Calculated properties

| Compound | Case | Method | Remark | ΔG‡ component at 25 °C from the electronic energy in vacuum [kJ mol⁻¹] | Implicit solvation term in ΔG‡ (25 °C) [kJ mol⁻¹] | ΔZPE term of the free-energy barrier ΔG‡ at 25 °C [kJ mol⁻¹] | ΔH_therm contribution to ΔG‡(25 °C) [kJ mol⁻¹] | Contribution of the entropy of activation to ΔG‡ at 25 °C (−TΔS‡) [kJ mol⁻¹] |
|---|---|---|---|---|---|---|---|---|
| Ge–Ge bond scission in the Ge model cluster GeH(GeH3)2–GeH3 by F⁻(aq) | direct mechanism with no adduct intermediate, 3 additional explicit waters, etchant concentration 1 mol/L | ωB97M-V/SMD//B3LYP-D4 | this method missed its lab check; ωB97M-V's barriers for Ge and SiGe are far above those from measured etch rates | 43.1 | 73.8 | -10.4 | 1.1 | 52.1 |
| splitting of the Si–O linkage of Si(NH2)(OH)2-OSiH3 (a molecular model of silicon oxynitride) by the F⁻ anion in aqueous media | 3 additional explicit H₂O, etchant at 1 mol L⁻¹, associative reaction path | ωB97M-V/SMD//B3LYP-D4 | this method missed its lab check | -101.4 | 84.5 | 14.6 | -6.1 | 69.4 |